Formula, Symmetry, System, Functional, Remark, ΔE_sub [eV]
Ge7 S2 Te5, #8, "Se_Te center (site 3 of 5), site fraction 1/15", r2SCAN+rVV10, -, -0.26
Sr2Ca6Ir, Fm-3m, "La substituting for Ca, 1 in 24", BEEF-vdW, doubtful: it includes the strain energy of another functional's geometry, -0.14
ordered Ta0.5Nb0.5As0.5P0.5, #9, "Pb_As center (site 1 of 2), site fraction 1/8", PBEsol, -, 3.32
N1 Ni8, #225, "Fe_Ni center (13-fold site), site fraction 1/32", r2SCAN, -, -0.41